{"compound": "bare wurtzite ZnO(10-10)", "system": "surface Zn atom (bonded to 3 O, and to F of the adsorbate; 1.0 Å below the adsorbate-free surface's top heavy atom; Zn-O 1.86 to 1.96 Å, Zn-adsorbate F 2.01 Å; one of 3 alike) beside the adsorbed product of the step WF5* → WF4* + F* (earlier: WF6 dissociates at its bond to F), coverage 0.75 per nm²", "method": "r²SCAN on r²SCAN+rVV10 geometries", "remark": "the product may have lower forms", "ground-state Bader charge of Zn [e]": 1.29, "Bader charge of Zn with the core hole (hole charge included) [e]": 1.89, "peak-to-peak variation of the initial-state zinc 2p3/2 shift among like atoms [eV]": 0.30}
{"compound": "an O vacancy holding one H in amorphous Ga-Zn oxide (Ga:Zn = 5:1)", "system": "Fermi level at the conduction band minimum, against ½O2 and ½H2", "method": "HISS", "remark": "a learned potential made the glass; not checked against measurements; at some sites another trap is over 1 eV lower", "standard deviation of the site-dependent formation energy for the charge state q = -1 [eV]": 0.44}
{"compound": "AlCl4 surface species on a NiAl(100) slab with aluminum termination", "method": "RPBE//rev-vdW-DF2", "remark": "the same calculation in rev-vdW-DF2 missed its lab check; some starts fell apart, so it may be short-lived", "formation energy referenced to solid Al and gas-phase HCl and H2 [eV]": -5.92}
{"compound": "near-interface V_Al in a pseudomorphic Al0.25Ga0.75N/GaN(0001) heterostructure", "system": "6.1 Å into the Al0.25Ga0.75N from interface 2, the N face, (000-1), of GaN against Al0.25Ga0.75N, at a site bonded to 4 N", "method": "DFT-HSE06", "remark": "one site in one model; a broken-symmetry spin state; this method missed its lab check", "effective correlation energy U_eff at charge state 0 [eV]": 0.71}
{"compound": "B1-phase Zn0.67Mg0.33O with Be occupying 4.17% of cation sites", "system": "stress-free, one quasi-random Zn30Mg16Be2O48 cell", "method": "DFT-r2SCAN", "remark": "the same calculation in r2SCAN+rVV10 missed its lab check", "relative energy with respect to the wurtzite phase [meV per formula unit]": 97.4}
{"compound": "Ta in the core of the Σ13 (510)[001] STGB in FCC Cu", "system": "1.02 solute atoms per nm²", "method": "RPBE", "remark": "the same calculation in r2SCAN missed its lab check", "min. E_seg, E(most stable segregation site) − E(most stable site in bulk Cu) [eV]": -0.78}
{"compound": "Si2CN4 (silicon carbodiimide nitride)", "space_group": "Aea2, no. 41", "system": "lead-on-carbon substitution (Pb_C)", "method": "DFT-HSE06", "remark": "a charge may not be stable; the carriers may be the host's own; a further charge may be stable", "lowest stable defect charge state [e]": -3}
{"compound": "I-Si(100) surface (2×1, 1 I on each dimer atom)", "system": "etch step (*Si)2(*SiI)SiI + F2(g) → (*Si)2SiIF + *SiIF (F2 breaking the Si-Si dimer bond), 1.18 nm² cell", "method": "HSE06-D3(BJ)//r²SCAN+rVV10", "remark": "includes the strain of a crowded layer; its k-points omit Γ, so the gap may be too wide", "calculated HOMO–LUMO gap of the thin slab before the step, including surface states [eV]": 1.85, "slab HOMO energy vs. vacuum before the reaction step [eV]": -5.84, "lowest unoccupied level of the slab relative to the vacuum level before reaction [eV]": -3.99}
{"compound": "amorphous In-Zn oxide (In:Zn = 2:1)", "system": "Zn atom (bonded to 4 O; 3.70 Å from the defect) at interstitial H (charge -1; as H on metal; nearest metals Zn at 1.7 Å, In at 1.9 Å, In at 2.7 Å, In at 3.1 Å and In at 3.2 Å)", "method": "LAK on r²SCAN geometries", "remark": "such values missed their lab check; a learned potential made the glass; usually not the lowest form at this charge", "⁶⁷Zn quadrupolar coupling constant C_Q [MHz]": -11.6}
{"compound": "amorphous phase of ZrSiO4", "system": "reaction Zr-O + NH3 → Zr-NH2 + H-O of one molecule with one Zr-O bond, at one 2.19 Å bond picked as typical, with the attacked Zr bonded to 7 O, and the leaving O to 1 Si and 2 Zr at angles of 102° and 105° to the bond", "method": "rev-vdW-DF2 on r²SCAN+rVV10 geometries", "remark": "barely checked against measurements; a learned potential made the glass; other bonds change too; probably about 0.2 eV too low, to judge by coupled cluster on molecules; the search is unsure in glasses with a metal; leaves out any barrier to the bond's final parting; includes a lasting rearrangement of the glass", "saddle-point energy (isolated molecule + pristine glass taken as zero) [eV]": 1.87}
{"compound": "Zn2SnO4 (P4122) with Ti on 3.12% of the Zn sites (7.7×10²⁰ cm⁻³)", "system": "periodic array of neutral dopants, site beside 6 O, at the undoped r2SCAN lattice, no spin-orbit coupling", "method": "LAK on r²SCAN geometries", "remark": "not checked against measurements", "average position of the lowest minority-spin Ti d state in the conduction band above E_VBM [eV]": 4.66, "Ed,min − EV for the lowest minority-spin Ti d level in the conduction band [eV]": 4.43, "top of the lowest minority-spin Ti d level in the conduction band above the valence band edge [eV]": 5.00, "filling of the lowest minority-spin titanium d level in the conduction band [%]": 0.0, "localisation on the Ti atom of the lowest minority-spin Ti d band in the conduction band [%]": 64}
{"compound": "gaseous CoF(NH2)", "system": "name: amidofluorocobalt", "method": "binary-encounter-Bethe (BEB) theory on Hartree-Fock orbitals with an ωB97M-V threshold", "remark": "not checked against measurements", "total cross section for ionization by electron impact at 10 eV [Å²]": 0.0129}
{"compound": "TiN (titanium nitride)", "space_group": "Fm-3m, no. 225", "system": "potassium diffusion via vacancies, on Ti's site, paired with a vacancy of Ti", "method": "PBEsol on r²SCAN geometries", "remark": "the same calculation in r2SCAN missed its lab check", "activation energy of diffusion at a fixed vacancy concentration [eV]": 3.72}
{"compound": "GeO2(110) (rutile, P4_2/mnm, clean surface)", "system": "etch step *GeBr2 + HBr(g) → *GeBr2-Br + H (on 1 O) (HBr splitting its H-Br bond; once the site has reacted with 2 HBr), 1.07 nm² cell", "method": "RPBE//r²SCAN+rVV10", "remark": "not checked against measurements; other bonds change too; sensitive to the slab's thickness; the product isn't quite the equation's", "energy of the product state with respect to the non-interacting reactants [eV]": 0.71}
{"compound": "pristine (0001) facet of α-phase Al2O3", "system": "B atom (bonded to 3 H, and to O of the surface) of intact adsorbed BH3, coverage 0.73 per nm²", "method": "r²SCAN ΔSCF on r²SCAN+rVV10 geometries", "remark": "its lab check passed, but had no case like this", "B 1s binding energy (referenced to the vacuum level of the adsorbate-free surface, calibrated to one measured line) [eV]": 194.75}
{"compound": "a bilayer of SnSSe (Se-Sn-S from the bottom) on HfSe2 in AbC BaC stacking", "system": "sites lettered from the bottom, anions in capitals, strained to a common lattice", "method": "DFT (LDA)", "remark": "not checked against measurements", "stacking energy with respect to AbC AcB [meV per unit cell]": 22.71, "interlayer distance between facing atomic planes [Å]": 3.005, "potential step (top vacuum minus bottom vacuum) [mV]": -370.8, "ω_shear (rigid layers) [cm-1]": 11.2, "interlayer breathing mode frequency in the rigid-layer approximation [cm-1]": 29.6}
{"compound": "the reaction Co(tmeda)Cl2* → CoCl2* + tmeda* on Si-terminated CoSi2(111) precovered with 6.1 I per nm²", "system": "1.49 nm² cell, tmeda: tetramethylethylenediamine", "method": "harmonic transition-state theory on r²SCAN+rVV10//rev-vdW-DF2", "remark": "the same calculation in rev-vdW-DF2 missed its lab check on clean surfaces' barriers; the layer rearranges into a higher form than its reference, and a lower one may exist; the search may have missed a lower arrangement of the layer; getting through the layer probably has a higher barrier; may be too fast, as any rise to the separated fragments isn't counted", "log₁₀ of the reaction probability per gas-surface collision at 300 °C, without blocking by the layer": -6.2}
{"compound": "c-C5H5(a) + O(a) → c-[CCHCHCHCH](a) + OH(a) on Ir(100)", "method": "harmonic transition-state theory on rev-vdW-DF2", "remark": "this method missed its lab check on barriers", "log₁₀(k1/s⁻¹), forward step, per site with θ = 1 for each adsorbed reactant, T = 200 °C": 1.6, "log₁₀(k1/s⁻¹), forward step, per site with θ = 1 for each adsorbed reactant, T = 300 °C": 3.5, "log₁₀(k1/s⁻¹), forward step, per site with θ = 1 for each adsorbed reactant, T = 400 °C": 4.8, "log10 of the reverse reaction rate per site in s⁻¹ at unit coverages and 300 °C": 8.2}
{"compound": "gallium replacing one host atom in the outermost plane of the titanium (0001) surface", "method": "BEEF-vdW on rescaled rev-vdW-DF2 geometries", "remark": "the same calculation in rev-vdW-DF2 missed its lab check on pure metals; magnetic, but relaxed without spin; not fully relaxed", "substitution energy E_sub with GaH3 gas minus 3/2 H2 as the Ga reservoir and solid Ti as the Ti reservoir [eV]": -2.99, "energy of the impurity at this site relative to the same kind of site 4.5 Å deep (negative means more stable here) [eV]": -0.53}
{"compound": "amorphous InGaZnO4 of low density (5.53 g/cm³)", "system": "metal with a share of the trapped electrons at an O vacancy (charge 0)", "method": "HSE06 ΔSCF on r²SCAN geometries", "remark": "not checked against measurements; a learned potential made the glass; some sites may ionize in a larger cell; some sites include a lasting rearrangement of the glass", "In 3d core-level shift (CLS) from the mean In 3d BE of the defect-free film, maximum across the 26 sites that are In [eV]": 0.60, "site-to-site variation (1σ) in the In 3d core-level shift across the 26 sites where the atom in question is In [eV]": 0.38, "mean In 3d core-level binding-energy shift over the 3 sites bonded to 5 O (relative to the In mean in the defect-free film) [eV]": -0.35}
{"compound": "aqueous cleavage of the Si-O bond of SiF-O at a corner of the cube Si8O12, whose other corners bear H (a cluster model of SiO2) by HF", "system": "3 further explicit waters, etchant at 1 mol/L, associative path", "method": "r²SCAN-D4/SMD//B3LYP-D4", "remark": "this method missed its lab check", "Gibbs energy change ΔG for forming the prereaction complex from the separated reactants at 25 °C [kJ mol⁻¹]": 28.4, "ΔG‡(TS1) relative to separated reactants (Si–F formation + 2 H transfers, 25 °C) [kJ mol⁻¹]": 58.0, "free energy of intermediate 1 (adduct) at 25 °C with respect to the separated reactants [kJ mol⁻¹]": 40.5, "G(TS2) − G(separated reactants) for H transfer at 25 °C [kJ mol⁻¹]": 47.2, "Gibbs energy ΔG of the 2nd intermediate (addition complex) relative to the infinitely separated reactants at 25 °C [kJ mol⁻¹]": 50.5, "relative Gibbs energy of TS3 (Si-O scission, 25 °C, separated reactants = 0) [kJ mol⁻¹]": 53.0}
{"compound": "polar orthorhombic hafnia", "space_group": "Pca2_1, no. 29", "system": "tungsten-on-hafnium substitution (W_Hf), charge -1, spin 3/2, about C1 symmetry, nucleus: W with 6 O at 2.07 to 2.23 Å, part of the defect and with the most spin", "method": "DFT-HSE06", "remark": "the electron may be partly the host's own", "Voronoi atomic spin population ρ [electrons]": 2.236, "s-projected spin magnetization within the atom's PAW sphere [electrons]": 0.116, "net p-electron spin within the atom's projector augmented-wave sphere [electrons]": 0.005, "atomic d spin population ρd (PAW sphere) [electrons]": 2.072, "f-orbital spin population in the atom's PAW sphere [electrons]": 0.002}
{"compound": "near-interface V_O at Si(001)/SiO2, interface model 3", "system": "5.7 Å into the amorphous SiO2 from interface 1, total charge 0, reaction: Si-Si + H2O → Si-OH + H-Si", "method": "DFT-r2SCAN", "remark": "one path at one site in one model; not checked against measurements", "energy change from the isolated neutral site and gaseous H2O to the initial state [eV]": -0.38, "saddle-point energy relative to the neutral site and H2O at infinite separation [eV]": 0.96, "final-state energy relative to the isolated neutral site and gas-phase H2O [eV]": -2.19}
{"compound": "amorphous indium-gallium oxide (2:1 In:Ga)", "system": "H atom (neighbours Ga at 1.80 Å (which has 4 O), In at 1.97 Å (4 O), In at 2.41 Å (5 O); nearest O at 2.43 and 2.58 Å) at an O vacancy holding one H (charge -1; as H on metal; the missing O was bonded to 2 In and 1 Ga; nearest metals Ga at 1.9 Å, In at 2.2 Å, In at 2.3 Å, In at 3.0 Å and In at 3.6 Å)", "method": "LAK on r²SCAN geometries", "remark": "such values missed their lab check, which had only other elements; a learned potential made the glass; it may ionize in a larger cell; metals trap two of the electrons, and in HSE06 such forms are almost never as stable as charge +1; includes a lasting rearrangement of the glass", "²H C_Q [MHz]": 0.036, "EFG tensor asymmetry": 0.85}
{"compound": "P at the Σ3 (112)[1-10] twin (coherent, symmetric tilt) in bcc W", "system": "substituting for W, 2.71 solute atoms per nm²", "method": "r²SCAN + Landauer transport", "remark": "this method missed its lab check on pure metals' clean boundaries; may not be converged", "RA_doped − RA_clean [fΩ m²]": 0.429, "resistance–area product (RA) [fΩ m²]": 1.42, "mean electron reflectivity [%]": 54.4, "areal Landauer conductance [×10¹⁵ S/m²]": 0.3818}
{"compound": "β-Si3N4(0001) with a mixed termination of 6.0 NH and 6.0 F per nm²", "system": "etch step (*N)SiF3 + HF(g) → *NH + SiF4(g) (HF breaking the last Si-N back bond; once the site has reacted with 2 HF), 1.50 nm² cell", "method": "transition-state theory on HSE06-D3(BJ)//r²SCAN+rVV10 with a ωB97M-V cluster correction", "remark": "r2SCAN+rVV10 missed its lab check on barriers", "log₁₀[r(1 Torr, 25 °C)/s⁻¹] for reaction from the gas phase (r per free site)": -13.7, "log₁₀[r(1 Torr, 250 °C)/s⁻¹] for reaction from the gas phase (r per free site)": -6.9, "log₁₀[r(1 Torr, 600 °C)/s⁻¹] for reaction from the gas phase (r per free site)": -3.2, "log base 10 of the per-second reaction rate constant of the adsorbed species at 25 °C": -8.9, "log base 10 of the per-second reaction rate constant of the adsorbed species at 250 °C": -0.3, "log base 10 of the per-second reaction rate constant of the adsorbed species at 600 °C": 4.3}
{"compound": "gaseous GaMe2(dmae)", "system": "name: (2-dimethylaminoethoxo)dimethylgallium", "method": "G0W0@ωB97X-D3(BJ)//ωB97X-D3(BJ)", "ionization energy of occupied level 1, counted from the highest, degenerate levels grouped [eV]": 8.7}
{"compound": "amorphous Ga-Zn oxide (Ga:Zn = 1:2)", "system": "Ga atom (bonded to 4 O at 1.81 to 1.88 Å), defect-free, quenched sample 5", "method": "r²SCAN with semicore states", "remark": "such values missed their lab check; a learned potential made the glass", "⁷¹Ga QCC (C_Q) [MHz]": -12.5}
{"compound": "Al (aluminum)", "space_group": "Fm-3m, no. 225", "system": "Mn-O pair (Mn on Al's site and interstitial O), 108-site supercell", "method": "PBEsol on rescaled r²SCAN geometries", "remark": "not checked against measurements; may not be converged with the k-mesh", "E_bind for the most energetically favourable geometry found (positive if bound) [eV]": 0.037}
{"compound": "single adatom of Mn at a step of type A (square microfacet) on Ru(0001)", "method": "transition-state theory on PBEsol", "remark": "the same calculation in r2SCAN+rVV10 missed its lab check on barriers", "per-path rate constant for adatom hopping on the terrace at 25 °C [s⁻¹]": 1.8e+09, "per-path rate constant for adatom hopping on the terrace at 100 °C [s⁻¹]": 7.5e+09, "per-path rate constant for adatom hopping on the terrace at 250 °C [s⁻¹]": 4e+10, "per-path rate constant for adatom hopping on the terrace at 400 °C [s⁻¹]": 9.9e+10}
{"compound": "SiO2 on (001)-oriented Si0.75Ge0.25 strained to match the silicon lattice", "system": "Si atom (bonded to 1 H at 1.48 Å, 2 O at 1.63 to 1.64 Å and 1 Si at 2.36 Å; bonded to the added H; 0.1 Å into the Si0.75Ge0.25 from the interface) at interstitial H (charge 0; spin moment 1 μB; 0.9 Å into the amorphous SiO2 from the interface) in a stack", "method": "PBEsol ΔSCF on HSE06 geometries", "remark": "atoms' shifts narrowly missed their lab check; one small model of the interface; the alloy is an ordered stand-in; the frozen core made Si's shifts 12% too large in test molecules", "Si 2p chemical shift due to initial-state effects, relative to the same atom in the defect-free system [eV]": -0.09, "core-hole screening contribution to the Si 2p shift with respect to the same atom in the absence of the defect [eV]": 0.20}
{"compound": "gas-phase dissociative ionization e⁻ + MgCpCl → MgCp + Cl⁺ + 2 e⁻", "method": "ωB97M-V//ωB97X-D3(BJ)", "remark": "not checked against measurements", "thermochemical threshold at 0 K [eV]": 17.97}